First-principles data

the reaction Al(N(CH3)2)3F* → Al(N(CH3)2)2F* + N(CH3)2* on Al-terminated Al3Ta(110) was studied in harmonic transition-state theory on RPBE//rev-vdW-DF2 (remark: the barrier may be too low, as DFT didn't follow the whole path), where its log10 of the forward rate constant in s⁻¹ (200 °C) equals 11.0, its log10 of the forward rate constant in s⁻¹ (300 °C) equals 11.4, its log10 of the forward rate constant in s⁻¹ (400 °C) equals 11.6 and its log10 of the backward rate constant in s⁻¹ (300 °C, per site at unit coverages) equals 0.0.
Within r²SCAN, the point defect Y_{C} in zinc-blende SiC is found to have a Bader charge of the Y atom (defect charge +4) of 1.69 e, a Bader charge of the Y atom (defect charge +3) of 1.61 e, a Bader charge of the Y atom (defect charge +2) of 1.53 e and a Bader charge of the Y atom (defect charge 0) of 1.42 e.
a vacuum-separated ZrO2 (100) slab containing 6 cation planes and constructed from the non-centrosymmetric orthorhombic structure (space group Pca2_1) (top and bottom surfaces each losing 2 O per 26 Å² cell and gaining 2 F per O lost, polar direction c) was studied in r2SCAN+rVV10 (remark: not checked against measurements), where its mean bond length in cation layer 1 (counted from the surface, mean of both faces) equals 2.095 Å, its mean bond length in cation layer 2 (counted from the surface, mean of both faces) equals 2.151 Å and its mean bond length in cation layer 3 (counted from the surface, mean of both faces) equals 2.149 Å.
Within LDA, Ca/Ta co-doped tetragonal ZrO2 (P42/nmc) with 3.12% Ca and 6.25% Ta on the cation sites (zero stress, one Zr29Ta2CaO64 special quasirandom structure (SQS)) (remark: not checked against measurements) is found to have a mean optical permittivity of 5.57.
an isolated system of one neutral helium atom and one neutral tungsten atom (lowest state found, head-on (180° c.m. scattering), c.m. energies) was studied in scalar-relativistic ωB97M-V (remark: not checked against measurements), where its distance of closest approach (at 300 eV) equals 0.4717 Å, its distance of closest approach (at 1000 eV) equals 0.2976 Å and its distance of closest approach (at 3000 eV) equals 0.1829 Å.
Within transition-state theory on HSE06-D3(BJ)//r2SCAN+rVV10, the reaction [C4H10O3P]H* + Hf(NMe2)4 → [C4H10O3P]Hf(NMe2)3* + HNMe2 (Hf(NMe2)4 = tetrakis(dimethylamido)hafnium) at a full inhibitor layer of butylphosphonic acid (bound by BuPO3H2 + OH* → PC4H10O3* + H2O; 3.4 per nm²) on non-crystalline TiO2 with 4.1 surface OH groups per square nanometer (A = 1.46 nm², P = 10 Pa) (remark: not checked against measurements; from a constrained structure, not a true saddle; one patch of a glass that a learned potential made; with estimated vibrations) is found to have a log10 of the rate constant of the reaction from the adsorbed state in s⁻¹ (250 °C) of 9.6, a log10 of the reverse rate constant in s⁻¹ (250 °C) of 4.0 and a log10 of the reaction probability per collision (250 °C) of -0.5.
Within DD-PBE0 on HSE06 geometries, a nearest-neighbor Ga_{Si}–Fe_{i} pair in Si (charge 0, spin 3/2, about C3v symmetry, nucleus: Si with 4 Si at 2.35 to 2.36 Å, 4.58 Å from the atom with the most spin, mean of 3 alike) (remark: the isotropic part lacks core polarization) is found to have an isotropic ²⁹Si hyperfine coupling a of -2.72 MHz and an axial ²⁹Si hyperfine coupling b (A∥ = a + 2b) of -0.41 MHz.
H2O adsorbed on a full inhibitor layer of methanesulfonic acid (bound by MeSO3H → CH3SO3* + ½ H2; 5.4 per nm²) on bare Cu(111) (1.48 nm² cell) was studied in transition-state theory on r2SCAN+rVV10 (remark: this method missed its lab check on layers' densities and losses; includes a rearrangement of the surface), where its Arrhenius activation energy of molecular desorption (250 °C) equals 0.51 eV, its log10 of the prefactor of molecular desorption in s⁻¹ (250 °C) equals 16.9, its log10 of the rate constant of molecular desorption in s⁻¹ (150 °C) equals 10.7, its log10 of the rate constant of molecular desorption in s⁻¹ (250 °C) equals 11.9 and its log10 of the rate constant of molecular desorption in s⁻¹ (350 °C) equals 12.7.
SF6/Ru(0001), clean surface (0.99 intact molecules per nm²) was studied in rev-vdW-DF2 (remark: the same calculation in r2SCAN+rVV10 missed its lab check; at best metastable, as a reacted form is lower in r2SCAN+rVV10), where its adsorption energy (negative if bound) equals -0.20 eV.
Within r2SCAN+rVV10, the etch step HF(g) → F (on 3 Ta) + H (on 3 Ta) (HF breaking its H-F bond) on adsorbate-free Ta(110) (1.23 nm² slab cell) (remark: not checked against measurements) is found to have an adsorption energy before reaction (negative if bound) of -0.42 eV and a reaction energy (from the separated reactants to the product) of -3.31 eV.
Within rev-vdW-DF2//r2SCAN+rVV10, the reaction MoO2Cl2 → MoOCl2* + O* at a full inhibitor layer of methanethiol (bound by MeSH → CH3S* + ½ H2; 7.8 per nm²) on bare molybdenum(110) (in-plane cell area 1.54 nm²) (remark: not checked against measurements) is found to have a reaction energy (from the separated reactants to the adsorbed products) of -1.25 eV.
Within r2SCAN+rVV10, the etch step (*N)2(*NH)Si(NH2) + H2O(g) → (*N)(*NH)Si(NH2)(OH) + *NH (H2O breaking the Si-N back bond (to *N)) on β-Si3N4(0001) with 6.0 NH2 and 6.0 NH per nm² (1.50 nm² cell) is found to have a length of the new Si-O bond in the product of 1.64 Å and a length of the new N-H bond in the product of 1.02 Å.
Within CCSD(T)//ωB97X-D3(BJ), the dissociative attachment process e + SiF2(OSiH3) → F⁻ + SiF(OSiH3) in the gas phase (remark: not checked against measurements) is found to have a thermochemical threshold energy at 0 K of 1.22 eV.
Within PBE0-D3(BJ)/SMD//B3LYP-D4, aqueous-phase scission of the silicon–oxygen bond in Si(OSiH3)2F-OSiH3 (a molecular model for SiO2) by the OH⁻ ion (plus 3 explicit H2O, etchant conc. 1 M, proceeding associatively) (remark: this method missed its lab check) is found to have a Gibbs energy of the reactant complex relative to the separated reactants (25 °C) of 38.0 kJ/mol, a Gibbs energy of the intermediate relative to the separated reactants (adduct, 25 °C) of -18.5 kJ/mol, a Gibbs energy of the second transition state relative to the separated reactants (Si-O breaks, 25 °C) of 26.4 kJ/mol and a Gibbs energy of the product complex relative to the separated reactants (25 °C) of -20.0 kJ/mol.
Within ωB97M-V/C-PCM//B3LYP-D4, Sc–O bond cleavage in ScF2(H2O)-OSc(OH)2(H2O) (a cluster model of Sc2O3) by HF in aqueous solution (1 M etchant, 3 more waters treated explicitly, bond from the metal to the incoming group forms first) (remark: this method missed its lab check; in ωB97M-V/SMD it lies below a neighboring minimum, so is no barrier from that side; includes the metal's uptake of water; the metal may hold too few waters; forms with a further bridge, which can be much lower, were left out) is found to have a Gibbs energy of the second transition state relative to the separated reactants (Sc-O breaks, 25 °C) of -92.7 kJ/mol.
tetragonal HfCuGe2 [P4/nmm] (at the r2SCAN equilibrium geometry) was studied in r2SCAN+SOC, where its ballistic conductance per area (across the (001) plane) equals 0.405 ×10¹⁵ S/m², its ballistic conductance per area (across the (100) plane) equals 0.598 ×10¹⁵ S/m², its ballistic conductance per area (across the (110) plane) equals 0.548 ×10¹⁵ S/m², its ballistic conductance per area (across the (101) plane) equals 0.581 ×10¹⁵ S/m² and its ballistic conductance per area (across the (111) plane) equals 0.546 ×10¹⁵ S/m².